ωB97X-D3(BJ) predicts that the reaction of WCl2I3 with HI to form WClI4 and HCl in the gas phase has a W-I distance (new bond in the first product) of 2.61 Å, a W-I Mayer bond order (new bond in the first product) of 1.19, a Hirshfeld charge on the W in the first product of 0.29 e, a H-Cl distance (new bond in the second product) of 1.28 Å and a H-Cl Mayer bond order (new bond in the second product) of 0.99.